Computed values

Calculations on BNbO₄ (space group #216) ((001) biaxial strain, ε = -1%) with r2SCAN (remark: without LO-TO splitting) yield a top zone-centre optical mode of 1144 cm^-1.